First-principles data

Within r2SCAN, Ge-site Pd impurity at the 30-degree Shockley partial dislocation in Ge (space group Fd-3m) (Burgers vector 1/6⟨112⟩, line along ⟨110⟩, glide plane (111), core structure: glide set, with its core atoms paired along the line, one defect per 16.1 Å of line) is found to have a nearest-neighbor distance of Pd at the dislocation core, charge state -1 of 2.42 Å, a q_Löwdin(Pd) at the dislocation core, defect charge q = -1 of 0.37 e, a m_Hirshfeld(Pd) at the dislocation core, q = -1 of 0.13 Bohr magnetons, a lowest-energy site to core center distance (q = -1) of 2.1 Å and an excess Voronoi volume, in the undecorated dislocation core, of the lowest-energy site for defect charge -1 of 8.5 %.
Substitutional Pd on the Nb site at the 1/2⟨111⟩ screw dislocation in Nb (space group Im-3m) (1/2⟨111⟩ dislocation, line along ⟨111⟩, one defect every 8.5 Å along the dislocation) was studied in PBEsol, where its distance between Pd and its closest neighboring atom at the core equals 2.77 Å, its Löwdin charge on Pd at the dislocation core equals 0.33 e, its distance from the dislocation core center to the most stable site equals 8.9 Å and its excess Voronoi volume of the lowest-energy site, evaluated in the undecorated dislocation core equals -0.6 %.
Pd_Si at the perfect screw dislocation in Si (space group Fd-3m) (Burgers vector 1/2⟨110⟩, line along ⟨110⟩, core structure: glide set, reconstructed with a double period, one defect per 15.4 Å of line) was studied in r2SCAN, where its d_min(Pd–X) in bulk, X = any neighboring atom, charge state 0 equals 2.34 Å, its net charge on the palladium atom from Löwdin population analysis, for the bulk defect with total charge 0 equals 0.38 e and its V_rel in bulk (charge state 0) equals -2.1 Å3.